zincblende BP, interstitial arsenic (As<sub>i</sub>), charge +1, defect conc. 1E20 cm-3, w/o free-carrier scattering by r²SCAN + T-matrix and Boltzmann transport (remark: this method missed its lab check on dopants that give free carriers) => mean phonon scattering rate at 1.5 THz due solely to defect-induced IFC changes 0.42 ns⁻¹, mean phonon scattering rate at 2 THz due solely to defect-induced IFC changes 1.6 ns⁻¹, mean phonon scattering rate at 3 THz due solely to defect-induced IFC changes 19 ns⁻¹, mean phonon scattering rate at 4 THz due solely to defect-induced IFC changes 260 ns⁻¹, mean phonon scattering rate at 6 THz due solely to defect-induced IFC changes 160 ns⁻¹, mean phonon scattering rate at 8 THz due solely to defect-induced IFC changes 130 ns⁻¹
bixbyite In2O3 (space group Ia-3), Ni on In's site, S6-symmetric In site, charge -1, 2 unpaired electrons, no free-carrier scattering, 1e20 defects/cm³ by HSE06 (partly with r²SCAN force constants) + T-matrix and Boltzmann transport (remark: the same calculation in r2SCAN missed its lab check on dopants that give free carriers; the defect's scattering is probably a little low; leaves out scattering by the defect's spin or reorientation) => mean phonon scattering rate at 0.5 THz due solely to defect-induced IFC changes 0.0033 ns⁻¹, mean phonon scattering rate at 1 THz due solely to defect-induced IFC changes 0.056 ns⁻¹, mean phonon scattering rate at 1.5 THz due solely to defect-induced IFC changes 0.31 ns⁻¹, mean phonon scattering rate at 2 THz due solely to defect-induced IFC changes 1.1 ns⁻¹, mean phonon scattering rate at 3 THz due solely to defect-induced IFC changes 11 ns⁻¹, mean phonon scattering rate at 4 THz due solely to defect-induced IFC changes 20 ns⁻¹
zinc indium gallium oxide ZnInGaO<sub>4</sub> (space group R3m, no. 160), iron atom occupying a gallium lattice site (Fe<sub>Ga</sub>), ordered configuration, charge state 0, spin S = 5/2, n<sub>def</sub> = 1 × 10²⁰ cm⁻³ by PBEsol (partly with r²SCAN force constants) + T-matrix and Boltzmann transport (remark: the same calculation in r2SCAN missed its lab check; leaves out scattering by the defect's spin or reorientation; the real, disordered material conducts heat much less well) => mean phonon scattering rate at 0.5 THz due solely to defect-induced IFC changes 0.00089 ns⁻¹, mean phonon scattering rate at 2 THz due solely to defect-induced IFC changes 0.28 ns⁻¹
wurtzite ZnO (space group P6<sub>3</sub>mc, no. 186), manganese atom occupying a zinc lattice site (Mn<sub>Zn</sub>), charge state +1, 4 unpaired electrons, free-carrier scattering neglected, defect concentration 1 × 10²⁰ cm⁻³ by r²SCAN + T-matrix and Boltzmann transport (remark: this method missed its lab check on dopants that give free carriers; the defect's scattering is probably a little low; leaves out scattering by the defect's spin or reorientation) => mean phonon scattering rate at 1.5 THz due solely to defect-induced IFC changes 6.2 ns⁻¹, mean phonon scattering rate at 2 THz due solely to defect-induced IFC changes 49 ns⁻¹, mean phonon scattering rate at 3 THz due solely to defect-induced IFC changes 26 ns⁻¹, mean phonon scattering rate at 4 THz due solely to defect-induced IFC changes 25 ns⁻¹
beta-Si<sub>3</sub>N<sub>4</sub> (space group P6<sub>3</sub>/m, no. 176), selenium atom occupying a nitrogen lattice site (Se<sub>N</sub>), site: N 2c (3-fold axis), charge state: -1, 1E20 defects/cc, w/o free-carrier scattering by r²SCAN + T-matrix and Boltzmann transport (remark: this method missed its lab check on dopants that give free carriers; the defect's scattering is probably a little low; this method makes the pure crystal's conductivity far too high) => mean phonon scattering rate at 2 THz due solely to defect-induced IFC changes 0.63 ns⁻¹, mean phonon scattering rate at 3 THz due solely to defect-induced IFC changes 8.7 ns⁻¹, mean phonon scattering rate at 4 THz due solely to defect-induced IFC changes 12 ns⁻¹, mean phonon scattering rate at 6 THz due solely to defect-induced IFC changes 160 ns⁻¹, mean phonon scattering rate at 8 THz due solely to defect-induced IFC changes 150 ns⁻¹, mean phonon scattering rate at 12 THz due solely to defect-induced IFC changes 140 ns⁻¹
wurtzite AlN (space group P63mc), interstitial Pt, neutral, 1e20 defects/cm³ by r²SCAN + T-matrix and Boltzmann transport (remark: this method missed its lab check) => mean phonon scattering rate at 2 THz due solely to defect-induced IFC changes 0.76 ns⁻¹, mean phonon scattering rate at 3 THz due solely to defect-induced IFC changes 4.7 ns⁻¹, mean phonon scattering rate at 4 THz due solely to defect-induced IFC changes 21 ns⁻¹, mean phonon scattering rate at 6 THz due solely to defect-induced IFC changes 180 ns⁻¹, mean phonon scattering rate at 8 THz due solely to defect-induced IFC changes 170 ns⁻¹, mean phonon scattering rate at 12 THz due solely to defect-induced IFC changes 200 ns⁻¹